Computed values

Formula  Case  Method  Remark  Ru 3d5/2 BE (vs. E_F, one-point calibration to experiment) [eV]  Ru 3d5/2 core-level shift with respect to the substrate line [eV]  Ru 3d5/2 BE shift from the substrate line (initial-state part only) [eV]  Final-state component of the Ru 3d5/2 CLS (referenced to the substrate line) [eV]
clean Ru(0001) surface  surface Ru atom (bonded to 9 Ru, and to N and Ta of the adsorbate; 0.2 Å above the adsorbate-free surface's top heavy atom; one of 3 alike) beside the adsorbed product of the step Ta(NMe2)5 → Ta(NMe2)4* + NMe2*, surface coverage 0.99 nm⁻²  r2SCAN ΔSCF on r2SCAN+rVV10 geometries  its lab check passed, but had no case like this; the product may have lower forms  279.82  -0.17  -0.20  0.03